Within HSE, Pd on Zr's site in monoclinic ZrO2 (P21/c) (charge +2, spin 1, about C1 symmetry, nucleus: O with 1 Pd at 1.99 Å and 2 Zr at 2.33 to 2.45 Å, with the most spin) (remark: a lower, rearranged state exists) is found to have a PAW-sphere p spin population of the atom of 0.721 electrons. C on Al's site next to Mg on Al's site in alpha-Al2O3 (R-3c) (charge -1, spin 1/2, about C1 symmetry, nucleus: O with 1 C at 1.37 Å, 1 Mg at 2.01 Å and 2 Al at 2.08 to 2.12 Å, 1.37 Å from the atom with the most spin) was studied in HSE, where its PAW-sphere p spin population of the atom equals 0.035 electrons.